First-principles data

bare Mo(110), full inhibitor layer of trichloro(propyl)silane (bound by Si(nPr)Cl3 → SiC3H7* + 3 Cl*), 1.54 nm² cell, 2.0 molecules per nm²
functional: r2SCAN+rVV10
remark: the first product reacted further
average length of the Si–Mo bonds anchoring the molecules to the surface: 2.60 Å
average Bader partial charge of the largest surface-bound fragment of a molecule: -0.15 e
change in cell dipole moment relative to the uninhibited surface, positive with the positive end outward: 0.63 e Å